DFT results

* Ta8Pt (Fmmm): DFT (PBEsol) density of states within about 0.4 eV of the Fermi energy 0.876 states/eV per atom